First-principles data

Calculations on the (101) surface of CaFeO2 in P-421m with r2SCAN+U+rVV10 yield a surface energy of 1.1 J/m2. Calculations on the (100) surface of Zr5RuSb2 in I4/mcm with GGA-PBEsol yield a surface energy of 1.3 J/m2. With r2SCAN+rVV10, we obtain for the (21$\bar{3}$0) surface plane of Eu1 Zn5 in P6/mmm, no. 191 a surface energy of 1.4 J/m2. With r²SCAN, we obtain for the (010) surface of BaGa2O4 in P21 a surface energy of 1.1 J/m2. With GGA-PBEsol, we obtain for the (10$\bar{1}$0) surface plane of Zr$_2$CSe MAX phase a surface energy of 1.8 J/m2. Calculations on the (112) surface plane of As1 Ge2 Ta5 in I4/mcm, no. 140 with r²SCAN yield a surface energy of 1.6 J/m2. Calculations on the (10$\bar{1}$1) surface plane of Cu18 Na1 P18 Sr17 in P$\bar{3}$m1, no. 164 with r²SCAN yield a surface energy of 1.0 J/m2. With r²SCAN, we obtain for the (101) surface of chalcopyrite AgInSe2 in I-42d a surface energy of 0.3 J/m2. With r²SCAN, we obtain for the (110) surface plane of B10 Mg5 Rh14 in Fmmm, no. 69 a surface energy of 1.8 J/m2. With r²SCAN, we obtain for the (001) surface plane of Al1 Ge1 Zr2 in Amm2, no. 38 a surface energy of 1.8 J/m2. With r²SCAN, we obtain for the (151) surface plane of La2 Sn5 in Cmmm, no. 65 a surface energy of 0.7 J/m2. Calculations on the (112) surface plane of Al6 Cu1 Ru5 in Immm, no. 71 with RPBE yield a surface energy of 2.2 J/m2.